Computed values

When an In atom (neighbours O at 2.08, 2.12, 2.12, 2.16 and 2.39 Å; nearest metal Zn at 3.25 Å; 2.48 Å from the defect) at an O vacancy (charge +1; the missing O was bonded to 1 In, 1 Ga and 1 Zn; nearest metals Ga at 1.9 Å, Zn at 2.3 Å, In at 2.5 Å, Zn at 3.2 Å and In at 3.4 Å) in amorphous InGaZnO4 is calculated with LAK on r2SCAN geometries (remark: not checked against measurements; a learned potential made the glass; it may ionize in a larger cell; the isotropic part lacks core polarization; this form is never the stable one in HSE06), the ¹¹⁵In isotropic hyperfine coupling constant is 201 MHz, the A_min(¹¹⁵In) (hyperfine principal value of smallest magnitude) is 195 MHz, the intermediate-magnitude principal value of the ¹¹⁵In hyperfine tensor is 196 MHz and the largest-magnitude principal value of the ¹¹⁵In hyperfine tensor is 211 MHz.

When the reaction CH2C* → CHC* + H* on Ni-terminated δ-Ni2Si(100) (axes b < a < c) is calculated with optB88-vdW//rev-vdW-DF2 (remark: not checked against measurements), the reaction energy with each species adsorbed separately is 0.60 eV.

We ran ωB97M(2)//PBE0-D3(BJ) on the gas-phase reaction MoCpH(CO)3 → MoCp(CO)3 + H (remark: not checked against measurements) and found that its reaction enthalpy for bond cleavage at 298 K is 286.8 kJ/mol.

When fluorine interstitial (F_i) in a-In-Ga-Zn-O with In:Ga:Zn = 1:1:2 (site of a twofold-coordinated fluoride anion at charge -1, F–Zn and F–In distances of 2.05 and 2.12 Å respectively, Fermi energy at the conduction band edge, with respect to ½F2) is calculated with HISS (remark: a learned potential made the glass; not checked against measurements; one site in one model), the formation energy at charge -1 is -3.71 eV.

When the ZrCl4 + bare rutile SnO2(110) system (coverage 0.78 per nm², reacted: split into ZrCl3 (on O and Sn) and Cl (on Sn), 1 Zr-Cl bond opened) is calculated with RPBE-D3//r2SCAN+rVV10 (remark: not checked against measurements; depends on the slab's thickness; other products may be lower), the E_ads for reactive adsorption from the gas phase (negative if exothermic) is -3.17 eV.

We ran HSE06-D3(BJ)//r2SCAN+rVV10 on the reaction Mg* + Htfac(g) → Mg(tfac)* + H* (on O) (tfac = trifluoroacetylacetonate) at a top Mg atom (originally bonded to 5 O) on bare MgO(100) surface (1.41 nm² slab cell) (remark: not checked against measurements) and found that its reaction energy ΔE for taking up the ligand is -1.82 eV.

We ran DD-r2SCAN on a Ni dopant on a Hf site (NiHf) in baddeleyite-type HfO2 (ground-state structure at each charge state q) (remark: not checked against measurements) and found that its V_rel (q = -2, EF = VBM) is 3.4 Å3 and its relaxation volume (charge state -2, electron reservoir at the CBM) is 0.9 Å3.

When the reaction Hf(MeCp)2Me(OMe) → Hf(MeCp)2(OMe)* + Me* (Hf(MeCp)2Me(OMe) = methoxo(methyl)bis(methylcyclopentadienyl)hafnium) at a full inhibitor layer of butanal (bound by butanal → C4H7O* + ½ H2; 4.0 per nm²) on clean (110) surface of tungsten (in-plane cell area 1.48 nm²) is calculated with rev-vdW-DF2//r2SCAN+rVV10 (remark: not checked against measurements; an unconfirmed saddle), the transition-state level, with the zero of energy at the separated reactants is 2.23 eV, the activation energy from the adsorbed state is 2.86 eV and the ΔE‡ shift of the TS level by the inhibitor (inhibited − uninhibited, best site on each) is 4.78 eV.